{"formula": "unsupported 8-cation-layer Hf0.5Zr0.5O2 (011) slab cleaved from the monoclinic P21/c phase", "case": "alternating Hf/Zr planes, under +3% in-plane biaxial strain, no adsorbates", "xc": "r2SCAN+rVV10", "remark": "not checked against measurements", "in-plane stress along the 5.26 Å cell edge in the bulk crystal at the same strain (tensile positive) [GPa]": 9.28, "transverse in-plane stress in an equally strained bulk crystal (⊥ to the cell's 5.26 Å side, tension taken as positive) [GPa]": 8.43, "magnitude of the in-plane shearing stress parallel to the cell's 5.26 Å side in a bulk crystal under identical strain [GPa]": 1.05, "surface stress fxx (x along the 5.26 Å cell edge, tensile > 0) [N/m]": -2.82, "tension-positive surface stress at right angles to the cell's 5.26 Å side [N/m]": 0.94, "unsigned shear surface stress along the cell's 5.26 Å side [N/m]": 0.61}